First-principles data

| Formula | Space group | System | Theory | Remark | Result |
|---|---|---|---|---|---|
| a-Ga2O3 | - | reaction Ga-O + H2 → Ga-H + H-O of one molecule with one Ga-O bond, final state of the reaction at one typical site: 1.92 Å bond, attacked Ga with 5 O neighbors, leaving O with 3 Ga neighbors, angles to the bond 113° and 115° | r2SCAN+rVV10 | a learned potential made the glass; other bonds change too; reducing the cations instead may be far more favourable | Bader charge on the attacked Ga atom 1.81 e; QTAIM charge of the leaving O atom -1.29 e; Bader charge of the molecule-derived attacking H -0.44 e; Bader charge of the transferred hydrogen 0.65 e |
| Si dangling bond with two Si and one O back bonds near the Si(001)/HfO2 interface | - | 0.4 Å into the Si from interface 1, the upper (001) face of Si against HfO2, total charge 0, reaction: Si• + HCl → Si-Cl + H | HSE06 hybrid DFT | one path at one site in one model; the released atom ends up bonded, not free; an end point may not be fully relaxed; the path dips below its start; not checked against measurements | initial-state energy, EIS, with the lone neutral dangling bond and HCl in the gas phase as the energy zero 1.09 eV |
| S-decorated V_O near the interface of SiO2 on the polar faces of 4H-polytype SiC | - | d = 0.7 Å into a-SiO2 from interface 2, 4H-SiC(000-1) C face / a-SiO2 | HSE06 hybrid DFT | one site in one model; not checked against measurements | E_bind of S (isolated-atom reference, positive = stable against loss of the atom), same charge +1 with and without the atom 4.19 eV; E_bind of S (isolated-atom reference, positive = stable against loss of the atom), same charge 0 with and without the atom 3.44 eV; E_bind of S (isolated-atom reference, positive = stable against loss of the atom), same charge -1 with and without the atom 3.16 eV; sulfur binding energy referenced to the isolated atom (εF = E_VBM of 4H-SiC, positive if favorable) 3.53 eV; BE w.r.t. free S atom (positive = bound, midgap EF in 4H-SiC) 3.44 eV; binding energy relative to an isolated S atom with the Fermi level at the conduction band minimum of 4H-SiC (positive = bound) 3.44 eV |
| a-InGaO (In:Ga = 1:1) | - | O atom (bonded to 2 In and 1 Ga; 2.86 Å from the defect) at an O vacancy (charge 0; the missing O was bonded to 2 In and 2 Ga; nearest metals Ga at 1.3 Å, In at 1.9 Å, In at 2.2 Å, Ga at 2.6 Å and Ga at 3.6 Å) | r2SCAN meta-GGA | such values missed their lab check; a learned potential made the glass; the sign means little, as η is near 1 | ¹⁷O QCC (C_Q) 3.74 MHz; quadrupolar asymmetry parameter ηQ 0.95 |
| reaction Ni(CH2CHCH2)(Cp)* → Ni(CH2CHCH)(Cp)* + H* on Ni-terminated δ-Ni2Si(100) (axes b < a < c) precovered with 3.8 Cl per nm² | - | surface cell area 1.05 nm² | r2SCAN+rVV10//rev-vdW-DF2 | the same calculation in rev-vdW-DF2 missed its lab check on clean surfaces' barriers; the layer rearranges into a higher form than its reference, and a lower one may exist; the barrier may be too high, as the path starts above the reactants' lowest state | Ea from the adsorbed reactant 0.62 eV |
| gaseous Sc(NHMe)3 | - | name: tris(methylamido)scandium | ωB97M-V without VV10//ωB97X-D3(BJ) | not checked against measurements | isotropic static electronic polarizability 15.6 Å^3 |
| a-InZnO (In:Zn = 1:5) | - | O atom (bonded to 4 Zn; 2.75 Å from the defect) at an O vacancy (charge +2; the missing O was bonded to 2 In and 2 Zn; nearest metals Zn at 2.3 Å, Zn at 2.4 Å, In at 2.4 Å, In at 2.7 Å and Zn at 2.9 Å) | r2SCAN meta-GGA | not checked against measurements; a learned potential made the glass; without the cell's charged background, about 0.2 eV higher per unit of positive charge; with the core hole its sign may differ | initial-state O 1s core-level binding energy shift relative to the O average in the defect-free film 0.39 eV; defect-induced initial-state shift in the O 1s binding energy of the same atom 0.51 eV |
| CoCl2(10-14) carrying one additional CoCl2 formula unit | - | reaction Co* + 2 Cl* + 2 HNMe2(g) → Co(NMe2)2(g) + 2 HCl(g) at the added Co atom (originally bonded to 4 Cl), 1.49 nm² surface cell | r2SCAN+rVV10 | this method missed its lab check on which materials etch | overall ΔE per removed atom 3.44 eV |
| zircon (ZrSiO4) | - | vacancy-P pair (Va_Si–P_Si), most stable configuration of each charge state | r2SCAN meta-GGA | not checked against measurements | defect relaxation volume for q = 0 4.1 Å^3 |
| gaseous SbMe | - | name: methylantimony | G0W0@ωB97X-D3(BJ)//ωB97X-D3(BJ) | not checked against measurements | electron binding energy of occupied level 7, numbered downward from the highest with degenerate levels taken together 22.5 eV |
| a-GaZnO (Ga:Zn = 5:1) | - | Ga atom (bonded to 4 O; 3.55 Å from the defect) at an O vacancy holding one H (charge -1; as H on metal; the missing O was bonded to 3 Ga; nearest metals Ga at 1.6 Å, Ga at 1.7 Å, Ga at 2.1 Å, Ga at 3.2 Å and Ga at 3.6 Å) | LAK on r2SCAN geometries | such values missed their lab check; a learned potential made the glass; metals trap two of the electrons | gallium-71 quadrupolar coupling C_Q 17.6 MHz |
| bare monoclinic ZrO2(-111) | - | band of the umbrella of CH3 bonded to N (mixed with the antisymmetric deformation of CH3 bonded to N; antisymmetric deformation of CH3 bonded to Si; 2 modes per cell) at the reacting site after the step SiMe3(NMe2) → SiMe3* + NMe2*, 1.3 nm² cell | rev-vdW-DF2 | not checked against measurements; the product may have lower forms | out-of-plane IR intensity per cell 1.4 km/mol |
| reaction Co(tmeda)Cl2* → Co(CH3N(CH2)CH2CH2N(CH3)CH3)Cl2* + H* on Si-terminated CoSi2(111) precovered with 2.7 N(CH3)2 per nm² | - | 1.49 nm² cell, tmeda: tetramethylethylenediamine | r2SCAN+rVV10//rev-vdW-DF2 | the same calculation in rev-vdW-DF2 missed its lab check on clean surfaces' barriers; a bond is so stretched that an adsorbate may be little more than its pieces; includes a transfer of charge that depends on the cell, and is probably overstated; further bonds break past the saddle | Ea from the adsorbed reactant 1.97 eV |
| TaC | Fm-3m | He trapped at a vacancy of Ta, He next to 6 C | r2SCAN meta-GGA | - | He vibrational energy ħω (lowest of three modes, frozen host lattice) 70 meV; He vibrational energy ħω (middle of three modes, frozen host lattice) 70 meV; vibrational quantum hν of He in a rigid host (stiffest of three modes) 70 meV |
| wurtzite BeO | - | H-Li pair (H_i–Li_Be), charge 0, atom: Be with 4 O at 1.62 to 1.72 Å and 1 Li at 2.16 Å, 2.2 Å from the defect | r2SCAN meta-GGA | - | ground-state Bader charge of Be 1.72 e; change in Be Bader charge relative to the perfect crystal 0.00 e |
| Ir | Fm-3m | adsorbed atomic O on the (111) surface, unreconstructed, with the B step (close-packed, with a triangular microfacet), on the vicinal (332) surface with terraces 12.5 Å wide, one O per 8.1 Å of step | r2SCAN+rVV10 on rescaled PBEsol geometries | this method missed its lab check | step binding energy (most stable step site vs. most stable terrace site, positive if the step is favored) 0.65 eV; step energy change Δβ per unit length (O moved from terrace to step) -80 meV/Å; log₁₀ of the step/terrace Boltzmann population ratio per site at 25 °C (lowest-energy site of each, dilute limit) 11.0; log₁₀ of the step/terrace Boltzmann population ratio per site at 200 °C (lowest-energy site of each, dilute limit) 6.9; log₁₀ of the step/terrace Boltzmann population ratio per site at 400 °C (lowest-energy site of each, dilute limit) 4.9 |
| the gas-phase protolysis Rh(CH2CHCHCH2)Cp + PH3 → Rh(CH2CHCHCH2)(PH2) + CpH | - | - | ωB97X-D3(BJ) | - | newly formed Rh–P bond distance in product 1 2.22 Å; MBO of the newly formed Rh–P bond in product 1 1.13; Hirshfeld charge q(Rh) in the first product 0.23 e; H-C distance (new bond, second product) 1.11 Å; H-C Mayer BO (bond formed, product 2) 0.92 |
| ZnInGaO4 | No. 160 | In-site Rh (Rh_In), ordered host, 1×10²⁰ defects per cm³ in charge state 0 | r2SCAN + T-matrix and Boltzmann transport | this method missed its lab check; the real, disordered material conducts heat much less well | κ_lat perpendicular to c at 300 K 25.9 W/m·K; κL ∥ c at 300 K 16.7 W/m·K |
| 4H-SiC | No. 186 | O-Be pair (O_i–Be_Si), most stable configuration of each charge state | HSE06 hybrid DFT | not checked against measurements | formation energy change ΔE_form at the VBM for defect charge -1 and a -1.5% hydrostatic change in cell volume 179 meV; formation energy change ΔE_form at the VBM for defect charge -1 and a +1.5% hydrostatic change in cell volume -178 meV; strain-induced shift in formation energy under +2% in-plane biaxial strain on (001), q = -1, EF = E_VBM -530 meV; formation enthalpy change of the defect in charge state -1 with uniaxial loading along [100] to -1% strain, preferred orientation, Fermi energy at the valence-band edge -59 meV; formation enthalpy change of the defect in charge state -1 with uniaxial loading along [100] to +1% strain, preferred orientation, Fermi energy at the valence-band edge -158 meV |
| clean C54-TiSi2(001) slab | - | Hf atom (in C6H18HfN3; bonded to 3 N, and to 2 Si of the surface) of reacted HfCp(NMe2)3 (split into C6H18HfN3 (on Si and Ti) and C5H5 (on Ti)), surface coverage 0.64 nm⁻² | PBEsol ΔSCF on r2SCAN+rVV10 geometries | its lab check passed, but had no case like this; the thin slab distorts; the surface is metastable, as it has a lower form; its calibration, in a metal, may not carry over; other products may be lower; less sure for a transition metal in a compound | Hf 4f7/2 binding energy (referenced to the Fermi level, calibrated to one measured line) 14.67 eV |
| CrF3 in its bulk form | R-3c | etch reaction CrF3(s) + 3 Hacac(g) → Cr(acac)3(g) + 3 HF(g) | r2SCAN+rVV10 | - | overall ΔE per removed atom 1.27 eV |
| Pd2Si | No. 189 | La diffusion via vacancies, substituting for Pd, as a complex with a vacant Pd site | optB86b-vdW on r2SCAN geometries | not checked against measurements; the host rearranges differently round the pair and the lone vacancy | Eb(solute–vacancy), with Eb > 0 for attraction 0.65 eV |
| WS2 | - | recoiling W atom, 2H polytype, bonded to 6 S, 150-atom cell at 0 K, at r2SCAN+rVV10's lattice, kicked along [-1 0.73 0.27 -0.02], 55° from pointing at a bonded neighbour, on a line that passes 0.8 Å from the W atom 3.1 Å ahead, one trajectory after a recoil of 51.4 eV | r2SCAN molecular dynamics | an atom ends near the limit at which its site counts as vacant | number of surviving S vacancies 0.00; number of surviving W vacancies 1 |
| interstitial H near the interface of SiO2 on relaxed Si0.25Ge0.75(001) | - | depth 8.7 Å in Si0.25Ge0.75 from interface 1, 1 Ge + 1 Si neighbours for q = +1, 1 Si for q = -1 | HSE06 hybrid DFT | one site in one model | net spin moment of the cell at charge 0 1 μB; length of the shortest bond formed by the H atom, with Ge, charge state 0 1.674 Å; Q(H) from IAO analysis, charge state 0 -0.07 e; largest Hirshfeld atomic magnetic moment, on Ge, in charge state 0 0.22 μB |
| α-cristobalite SiO2(101) with 4.9 single silanols per nm² | - | etch step (*NH)2(*O)SiF + HF(g) + NH3(g) → (*NH)(*O)SiF2···*NH2 + NH3(g) (HF adding across the Si-N back bond, with NH3 as the proton's relay; NH in place of two of the site's O neighbours), 1.63 nm² cell | HSE06-D3(BJ)//r2SCAN+rVV10 | not checked against measurements | energy change of reaction, separated reactants to products after desorption -0.43 eV; ΔE from separated reactants to adsorbed products, prior to desorption -0.95 eV; product desorption energy 0.51 eV |
| Fe | No. 229 | (110) cleavage with H occupying interstitial sites on the fracture plane, 4.55 H atoms/nm² (1 per 4 primitive in-plane cells), charge-neutral supercell, cleavage plane between atomic layers 1.97 Å apart, H in the crystal prior to cleavage | DFT (PBEsol) | - | Bader charge on H -0.35 e; nearest H–Fe separation 1.636 Å; magnetic moment on the H atom 0.02 μB; sheet-normal dilatation 0.11 Å |
| F-precovered Rh(111) (11.9 F per nm²) with adsorbed HCHO | - | surface cell area 1.01 nm² | rev-vdW-DF2 | this method missed its lab check on clean surfaces | adsorption energy E_ads (negative = bound) -1.22 eV; ΔΔE_ads vs. clean surface (positive = weaker binding) -0.09 eV |
| amorphous In-Ga-Zn oxide (In:Ga:Zn = 10:1:1) | - | Zn atom (bonded to 5 O; 3.07 Å from the defect) at interstitial H (charge +1; as a hydroxyl; nearest metals In at 2.7 Å, In at 2.7 Å, In at 2.9 Å, Zn at 3.1 Å and In at 3.1 Å) | LAK on r2SCAN geometries | such values missed their lab check; a learned potential made the glass | C_Q(⁶⁷Zn) -29.3 MHz |
| cubic In2O3 (space group Ia-3) in which Br replaces 1.04% of the O atoms (4.8×10²⁰ cm⁻³) | - | periodic dopants in the neutral charge state, lattice vectors of the r2SCAN-relaxed undoped host, spin-orbit effects omitted | r2SCAN meta-GGA | not checked against measurements | free electrons per dopant 1 |
| surface reaction (CH3)2NNH2_ads → CH3N(CH2)NH2_ads + H_ads on Mo(110) with 10.7 × 10¹⁴ cm⁻² of preadsorbed CO | - | surface cell area 1.12 nm² | rev-vdW-DF2 | this method missed its lab check on clean surfaces' barriers; the barrier may be too high, as the path starts above the reactants' lowest state; any barrier to entering the layer is left out; further bonds break past the saddle | saddle-point energy with respect to the gaseous reactant -0.01 eV |
| amorphous In-Ga-Zn oxide (In:Ga:Zn = 1:2:1) | - | In atom (bonded to 4 O; to 5 O without the defect; 2.91 Å from the defect) at an O vacancy holding one H (charge +1; as H on metal; the missing O was bonded to 1 In, 1 Ga and 1 Zn; nearest metals Zn at 2.0 Å, Ga at 2.0 Å, In at 2.9 Å, Ga at 3.1 Å and Ga at 3.2 Å) | LAK on r2SCAN geometries | such values missed their lab check, which had only other elements; a learned potential made the glass; the sign means little, as η is near 1 | C_Q(¹¹⁵In) -181 MHz |
| a single Ni adatom on Cu(100) under 3% of biaxial tension | - | - | DFT (PBEsol) | not checked against measurements | lowest hopping diffusion barrier 0.946 eV; adatom–substrate atom exchange barrier 0.446 eV |